Computed values

When an O atom (bonded to 2 In and 2 Zn at 1.98 to 2.16 Å) in reduced-density amorphous InGaZnO4 (ρ = 4.75 g cm⁻³) (quenched sample no. 6, free of defects) is calculated with HSE06 on r2SCAN geometries (remark: such values missed their lab check; a learned potential made the glass), the oxygen-17 quadrupolar coupling C_Q is 2.23 MHz.